amorphous In-Ga-Zn oxide (In:Ga:Zn = 4:2:3), metal with a share of the trapped electrons at an O vacancy holding one H (charge -1; with two electrons trapped on metals) by HSE06 on r2SCAN geometries (remark: such values missed their lab check, which had only other elements; a learned potential made the glass; most sites may ionize in a larger cell; some sites include a lasting rearrangement of the glass; most sites are probably less stable than at charge +1) -> mean absolute ¹¹⁵In NQCC (C_Q) for 18 sites occupied by In 278 MHz, smallest absolute ¹¹⁵In quadrupole coupling constant C_Q among 18 sites where the atom is In 131 MHz, highest absolute value of C_Q(¹¹⁵In) across 18 sites occupied by indium 478 MHz, 1σ spread in the magnitude of C_Q(¹¹⁵In) across 18 In sites 88 MHz, mean abs(C_Q) of ¹¹⁵In bonded to 3 O (6 sites) 320 MHz, size of the quadrupole coupling C_Q of ¹¹⁵In (mean over the 3 sites where it's bonded to 3 O and 1 H) 305 MHz
amorphous indium gallium zinc oxide with an atomic ratio of In:Ga:Zn = 3:1:2, nearest metal to an H on metal at an O vacancy holding one H (charge +1) by DFT (r2SCAN) (remark: such values missed their lab check, which had only other elements; a learned potential made the glass; some sites aren't minima in HSE06; some sites include a lasting rearrangement of the glass) -> mean absolute ¹¹⁵In NQCC (C_Q) for 9 sites occupied by In 205 MHz, smallest absolute ¹¹⁵In quadrupole coupling constant C_Q among 9 sites where the atom is In 97 MHz, highest absolute value of C_Q(¹¹⁵In) across 9 sites occupied by indium 291 MHz, 1σ spread in the magnitude of C_Q(¹¹⁵In) across 9 In sites 63 MHz, size of the quadrupole coupling C_Q of ¹¹⁵In (mean over the 6 sites where it's bonded to 4 O and 1 H) 194 MHz, size of the quadrupole coupling C_Q of ¹¹⁵In (mean over the 3 sites where it's bonded to 5 O and 1 H) 228 MHz
indium zinc oxide (amorphous, 1 In per 1 Zn), metal with a share of the trapped electrons at an O vacancy (charge 0) by DFT (r2SCAN) (remark: such values missed their lab check, which had only other elements; a learned potential made the glass; some sites may ionize in a larger cell; some sites aren't minima in HSE06; some sites include a lasting rearrangement of the glass) -> mean absolute ¹¹⁵In NQCC (C_Q) for 15 sites occupied by In 230 MHz, smallest absolute ¹¹⁵In quadrupole coupling constant C_Q among 15 sites where the atom is In 109 MHz, highest absolute value of C_Q(¹¹⁵In) across 15 sites occupied by indium 321 MHz, 1σ spread in the magnitude of C_Q(¹¹⁵In) across 15 In sites 57 MHz, mean abs(C_Q) of ¹¹⁵In bonded to 3 O (5 sites) 281 MHz, mean abs(C_Q) of ¹¹⁵In bonded to 4 O (6 sites) 220 MHz
amorphous indium gallium zinc oxide with an atomic ratio of In:Ga:Zn = 5:1:3, metal with a share of the trapped electrons at an O vacancy holding one H (charge -1; with two electrons trapped on metals) by DFT (r2SCAN) (remark: such values missed their lab check, which had only other elements; a learned potential made the glass; most sites may ionize in a larger cell; most sites are probably less stable than at charge +1) -> mean absolute ¹¹⁵In NQCC (C_Q) for 10 sites occupied by In 259 MHz, smallest absolute ¹¹⁵In quadrupole coupling constant C_Q among 10 sites where the atom is In 86 MHz, highest absolute value of C_Q(¹¹⁵In) across 10 sites occupied by indium 415 MHz, 1σ spread in the magnitude of C_Q(¹¹⁵In) across 10 In sites 111 MHz, mean abs(C_Q) of ¹¹⁵In bonded to 4 O (3 sites) 230 MHz, mean abs(C_Q) of ¹¹⁵In bonded to 5 O (4 sites) 177 MHz
amorphous In-Ga-Zn oxide (In:Ga:Zn = 2:1:2), nearest metal to an H on metal at an O vacancy holding one H (charge -1; with two electrons trapped on metals) by DFT (r2SCAN) (remark: such values missed their lab check, which had only other elements; a learned potential made the glass; most sites may ionize in a larger cell; some sites aren't minima in HSE06; some sites include a lasting rearrangement of the glass; most sites are probably less stable than at charge +1) -> mean absolute ¹¹⁵In NQCC (C_Q) for 5 sites occupied by In 296 MHz, smallest absolute ¹¹⁵In quadrupole coupling constant C_Q among 5 sites where the atom is In 177 MHz, highest absolute value of C_Q(¹¹⁵In) across 5 sites occupied by indium 501 MHz, 1σ spread in the magnitude of C_Q(¹¹⁵In) across 5 In sites 136 MHz
amorphous indium gallium zinc oxide with an atomic ratio of In:Ga:Zn = 4:1:1, metal with a share of the trapped electrons at interstitial H (charge -1; with two electrons trapped on metals) by DFT (r2SCAN) (remark: such values missed their lab check, which had only other elements; a learned potential made the glass; some sites may ionize in a larger cell; some sites aren't minima in HSE06; most sites include a lasting rearrangement of the glass; most sites are probably less stable than at charge +1) -> mean absolute ¹¹⁵In NQCC (C_Q) for 23 sites occupied by In 262 MHz, smallest absolute ¹¹⁵In quadrupole coupling constant C_Q among 23 sites where the atom is In 136 MHz, highest absolute value of C_Q(¹¹⁵In) across 23 sites occupied by indium 365 MHz, 1σ spread in the magnitude of C_Q(¹¹⁵In) across 23 In sites 57 MHz, mean abs(C_Q) of ¹¹⁵In bonded to 3 O (4 sites) 318 MHz, mean abs(C_Q) of ¹¹⁵In bonded to 4 O (15 sites) 247 MHz
indium zinc oxide (amorphous, 5 In per 1 Zn), nearest metal to an H on metal at an O vacancy holding one H (charge +1) by DFT (r2SCAN) (remark: such values missed their lab check, which had only other elements; a learned potential made the glass) -> mean absolute ¹¹⁵In NQCC (C_Q) for 4 sites occupied by In 172 MHz, smallest absolute ¹¹⁵In quadrupole coupling constant C_Q among 4 sites where the atom is In 145 MHz, highest absolute value of C_Q(¹¹⁵In) across 4 sites occupied by indium 197 MHz, 1σ spread in the magnitude of C_Q(¹¹⁵In) across 4 In sites 26 MHz
a-InGaZnO4 (cooling rate 270 K/ps), metal atom (of those within 4 Å) whose 1s level changes most at interstitial H (charge +1) by LAK on r2SCAN geometries (remark: such values missed their lab check, which had only other elements; a learned potential made the glass; some sites include a lasting rearrangement of the glass) -> mean absolute ¹¹⁵In NQCC (C_Q) for 8 sites occupied by In 224 MHz, smallest absolute ¹¹⁵In quadrupole coupling constant C_Q among 8 sites where the atom is In 87 MHz, highest absolute value of C_Q(¹¹⁵In) across 8 sites occupied by indium 313 MHz, 1σ spread in the magnitude of C_Q(¹¹⁵In) across 8 In sites 80 MHz, mean abs(C_Q) of ¹¹⁵In bonded to 5 O (3 sites) 198 MHz, mean abs(C_Q) of ¹¹⁵In bonded to 6 O (4 sites) 238 MHz
indium gallium oxide (amorphous, 1 In per 2 Ga), metal with a share of the trapped electrons at interstitial H (charge -1; with two electrons trapped on metals) by LAK on r2SCAN geometries (remark: such values missed their lab check, which had only other elements; a learned potential made the glass; some sites may ionize in a larger cell; most sites include a lasting rearrangement of the glass; most sites are probably less stable than at charge +1) -> mean absolute ¹¹⁵In NQCC (C_Q) for 12 sites occupied by In 283 MHz, smallest absolute ¹¹⁵In quadrupole coupling constant C_Q among 12 sites where the atom is In 139 MHz, highest absolute value of C_Q(¹¹⁵In) across 12 sites occupied by indium 436 MHz, 1σ spread in the magnitude of C_Q(¹¹⁵In) across 12 In sites 77 MHz, mean abs(C_Q) of ¹¹⁵In bonded to 3 O (3 sites) 375 MHz, mean abs(C_Q) of ¹¹⁵In bonded to 4 O (5 sites) 281 MHz
amorphous indium gallium zinc oxide with an atomic ratio of In:Ga:Zn = 3:1:1, metal with a share of the trapped electrons at interstitial H (charge -1; with two electrons trapped on metals) by LAK on r2SCAN geometries (remark: such values missed their lab check, which had only other elements; a learned potential made the glass; most sites may ionize in a larger cell; most sites include a lasting rearrangement of the glass; most sites are probably less stable than at charge +1) -> mean abs(C_Q) of ¹¹⁵In bonded to 5 O (5 sites) 184 MHz
amorphous In-Ga-Zn oxide (In:Ga:Zn = 1:1:4), metal atom (of those within 4 Å) whose 1s level changes most at an O vacancy (charge +2) by HSE06 on r2SCAN geometries (remark: such values missed their lab check, which had only other elements; a learned potential made the glass; some sites include a lasting rearrangement of the glass) -> mean absolute ¹¹⁵In NQCC (C_Q) for 4 sites occupied by In 274 MHz, smallest absolute ¹¹⁵In quadrupole coupling constant C_Q among 4 sites where the atom is In 197 MHz, highest absolute value of C_Q(¹¹⁵In) across 4 sites occupied by indium 350 MHz, 1σ spread in the magnitude of C_Q(¹¹⁵In) across 4 In sites 76 MHz
indium gallium oxide (amorphous, 3 In per 1 Ga), metal atom (of those within 4 Å) whose 1s level changes most at an O vacancy (charge +2) by HSE06 on r2SCAN geometries (remark: such values missed their lab check, which had only other elements; a learned potential made the glass; some sites include a lasting rearrangement of the glass) -> mean absolute ¹¹⁵In NQCC (C_Q) for 12 sites occupied by In 245 MHz, smallest absolute ¹¹⁵In quadrupole coupling constant C_Q among 12 sites where the atom is In 97 MHz, highest absolute value of C_Q(¹¹⁵In) across 12 sites occupied by indium 436 MHz, 1σ spread in the magnitude of C_Q(¹¹⁵In) across 12 In sites 104 MHz, mean abs(C_Q) of ¹¹⁵In bonded to 5 O (7 sites) 265 MHz, mean abs(C_Q) of ¹¹⁵In bonded to 6 O (3 sites) 136 MHz
indium zinc oxide (amorphous, 1 In per 5 Zn), metal with a share of the trapped electrons at interstitial H (charge -1; with two electrons trapped on metals) by HSE06 on r2SCAN geometries (remark: such values missed their lab check, which had only other elements; a learned potential made the glass; most sites may ionize in a larger cell; some sites include a lasting rearrangement of the glass; most sites are probably less stable than at charge +1) -> mean absolute ¹¹⁵In NQCC (C_Q) for 5 sites occupied by In 253 MHz, smallest absolute ¹¹⁵In quadrupole coupling constant C_Q among 5 sites where the atom is In 128 MHz, highest absolute value of C_Q(¹¹⁵In) across 5 sites occupied by indium 348 MHz, 1σ spread in the magnitude of C_Q(¹¹⁵In) across 5 In sites 104 MHz
amorphous In-Ga-Zn oxide (In:Ga:Zn = 1:3:6), metal with a share of the trapped electrons at interstitial H (charge -1; with two electrons trapped on metals) by HSE06 on r2SCAN geometries (remark: such values missed their lab check, which had only other elements; a learned potential made the glass; some sites may ionize in a larger cell; some sites include a lasting rearrangement of the glass; most sites are probably less stable than at charge +1) -> mean absolute ¹¹⁵In NQCC (C_Q) for 11 sites occupied by In 291 MHz, smallest absolute ¹¹⁵In quadrupole coupling constant C_Q among 11 sites where the atom is In 84 MHz, highest absolute value of C_Q(¹¹⁵In) across 11 sites occupied by indium 460 MHz, 1σ spread in the magnitude of C_Q(¹¹⁵In) across 11 In sites 114 MHz
amorphous form of In2O3, nearest metal to an H on metal at an O vacancy holding two H (charge +2) by HSE06 on r2SCAN geometries (remark: such values missed their lab check, which had only other elements; a learned potential made the glass) -> mean absolute ¹¹⁵In NQCC (C_Q) for 4 sites occupied by In 247 MHz, smallest absolute ¹¹⁵In quadrupole coupling constant C_Q among 4 sites where the atom is In 88 MHz, highest absolute value of C_Q(¹¹⁵In) across 4 sites occupied by indium 355 MHz, 1σ spread in the magnitude of C_Q(¹¹⁵In) across 4 In sites 113 MHz
amorphous indium gallium zinc oxide with an atomic ratio of In:Ga:Zn = 2:1:1, metal with a share of the trapped electrons at interstitial H (charge -1; with two electrons trapped on metals) by DFT (r2SCAN) (remark: such values missed their lab check, which had only other elements; a learned potential made the glass; most sites may ionize in a larger cell; some sites aren't minima in HSE06; most sites include a lasting rearrangement of the glass; most sites are probably less stable than at charge +1) -> mean abs(C_Q) of ¹¹⁵In bonded to 5 O (7 sites) 238 MHz
amorphous In-Ga-Zn oxide (In:Ga:Zn = 1:1:2), nearest metal to an H on metal at an O vacancy holding two H (charge 0) by DFT (r2SCAN) (remark: such values missed their lab check, which had only other elements; a learned potential made the glass; some sites include a lasting rearrangement of the glass) -> mean absolute ¹¹⁵In NQCC (C_Q) for 5 sites occupied by In 321 MHz, smallest absolute ¹¹⁵In quadrupole coupling constant C_Q among 5 sites where the atom is In 193 MHz, highest absolute value of C_Q(¹¹⁵In) across 5 sites occupied by indium 447 MHz, 1σ spread in the magnitude of C_Q(¹¹⁵In) across 5 In sites 94 MHz
amorphous In-Zn oxide (In:Zn = 1:2), metal atom (of those within 4 Å) whose 1s level changes most at interstitial H (charge +1) by HSE06 on r2SCAN geometries (remark: such values missed their lab check, which had only other elements; a learned potential made the glass) -> mean absolute ¹¹⁵In NQCC (C_Q) for 4 sites occupied by In 233 MHz, smallest absolute ¹¹⁵In quadrupole coupling constant C_Q among 4 sites where the atom is In 166 MHz, highest absolute value of C_Q(¹¹⁵In) across 4 sites occupied by indium 302 MHz, 1σ spread in the magnitude of C_Q(¹¹⁵In) across 4 In sites 75 MHz
amorphous indium gallium zinc oxide with an atomic ratio of In:Ga:Zn = 1:3:2, metal with a share of the trapped electrons at an O vacancy holding one H (charge -1; with two electrons trapped on metals) by LAK on r2SCAN geometries (remark: such values missed their lab check, which had only other elements; a learned potential made the glass; some sites may ionize in a larger cell; some sites include a lasting rearrangement of the glass; most sites are probably less stable than at charge +1) -> mean absolute ¹¹⁵In NQCC (C_Q) for 10 sites occupied by In 346 MHz, smallest absolute ¹¹⁵In quadrupole coupling constant C_Q among 10 sites where the atom is In 164 MHz, highest absolute value of C_Q(¹¹⁵In) across 10 sites occupied by indium 520 MHz, 1σ spread in the magnitude of C_Q(¹¹⁵In) across 10 In sites 115 MHz, mean abs(C_Q) of ¹¹⁵In bonded to 3 O (3 sites) 415 MHz, mean abs(C_Q) of ¹¹⁵In bonded to 4 O (7 sites) 316 MHz
indium gallium oxide (amorphous, 1 In per 5 Ga), metal with a share of the trapped electrons at an O vacancy (charge 0) by LAK on r2SCAN geometries (remark: such values missed their lab check, which had only other elements; a learned potential made the glass) -> mean absolute ¹¹⁵In NQCC (C_Q) for 4 sites occupied by In 236 MHz, smallest absolute ¹¹⁵In quadrupole coupling constant C_Q among 4 sites where the atom is In 199 MHz, highest absolute value of C_Q(¹¹⁵In) across 4 sites occupied by indium 260 MHz, 1σ spread in the magnitude of C_Q(¹¹⁵In) across 4 In sites 28 MHz
amorphous indium gallium zinc oxide with an atomic ratio of In:Ga:Zn = 3:2:1, metal with a share of the trapped electrons at an O vacancy holding one H (charge -1; with two electrons trapped on metals) by LAK on r2SCAN geometries (remark: such values missed their lab check, which had only other elements; a learned potential made the glass; most sites may ionize in a larger cell; some sites include a lasting rearrangement of the glass; most sites are probably less stable than at charge +1) -> mean absolute ¹¹⁵In NQCC (C_Q) for 9 sites occupied by In 274 MHz, smallest absolute ¹¹⁵In quadrupole coupling constant C_Q among 9 sites where the atom is In 125 MHz, highest absolute value of C_Q(¹¹⁵In) across 9 sites occupied by indium 429 MHz, 1σ spread in the magnitude of C_Q(¹¹⁵In) across 9 In sites 103 MHz
amorphous indium gallium zinc oxide with an atomic ratio of In:Ga:Zn = 10:1:1, metal with a share of the trapped electrons at an O vacancy holding one H (charge -1; with two electrons trapped on metals) by HSE06 on r2SCAN geometries (remark: such values missed their lab check, which had only other elements; a learned potential made the glass; most sites may ionize in a larger cell; some sites include a lasting rearrangement of the glass; most sites are probably less stable than at charge +1) -> mean absolute ¹¹⁵In NQCC (C_Q) for 11 sites occupied by In 257 MHz, smallest absolute ¹¹⁵In quadrupole coupling constant C_Q among 11 sites where the atom is In 102 MHz, highest absolute value of C_Q(¹¹⁵In) across 11 sites occupied by indium 503 MHz, 1σ spread in the magnitude of C_Q(¹¹⁵In) across 11 In sites 111 MHz, mean abs(C_Q) of ¹¹⁵In bonded to 3 O (3 sites) 154 MHz, mean abs(C_Q) of ¹¹⁵In bonded to 4 O (6 sites) 274 MHz
indium zinc oxide (amorphous, 2 In per 1 Zn), nearest metal to an H on metal at interstitial H (charge -1) by DFT (r2SCAN) (remark: such values missed their lab check, which had only other elements; a learned potential made the glass; some sites aren't minima in HSE06; most sites probably have a lower form) -> mean absolute ¹¹⁵In NQCC (C_Q) for 4 sites occupied by In 280 MHz, smallest absolute ¹¹⁵In quadrupole coupling constant C_Q among 4 sites where the atom is In 225 MHz, highest absolute value of C_Q(¹¹⁵In) across 4 sites occupied by indium 374 MHz, 1σ spread in the magnitude of C_Q(¹¹⁵In) across 4 In sites 66 MHz
indium gallium oxide (amorphous, 1 In per 1 Ga), metal with a share of the trapped electrons at interstitial H (charge -1; with two electrons trapped on metals) by DFT (r2SCAN) (remark: such values missed their lab check, which had only other elements; a learned potential made the glass; some sites may ionize in a larger cell; some sites aren't minima in HSE06; most sites include a lasting rearrangement of the glass; most sites are probably less stable than at charge +1) -> mean abs(C_Q) of ¹¹⁵In bonded to 5 O (8 sites) 256 MHz
amorphous indium gallium zinc oxide with an atomic ratio of In:Ga:Zn = 1:2:1, metal atom (of those within 4 Å) whose 1s level changes most at interstitial H (charge +1) by DFT (r2SCAN) (remark: such values missed their lab check, which had only other elements; a learned potential made the glass; some sites include a lasting rearrangement of the glass) -> mean absolute ¹¹⁵In NQCC (C_Q) for 5 sites occupied by In 261 MHz, smallest absolute ¹¹⁵In quadrupole coupling constant C_Q among 5 sites where the atom is In 147 MHz, highest absolute value of C_Q(¹¹⁵In) across 5 sites occupied by indium 402 MHz, 1σ spread in the magnitude of C_Q(¹¹⁵In) across 5 In sites 104 MHz
amorphous indium gallium zinc oxide with an atomic ratio of In:Ga:Zn = 2:2:1, metal with a share of the trapped electrons at interstitial H (charge -1; with two electrons trapped on metals) by LAK on r2SCAN geometries (remark: such values missed their lab check, which had only other elements; a learned potential made the glass; some sites may ionize in a larger cell; some sites aren't minima in HSE06; some sites include a lasting rearrangement of the glass; most sites are probably less stable than at charge +1) -> mean abs(C_Q) of ¹¹⁵In bonded to 5 O (11 sites) 228 MHz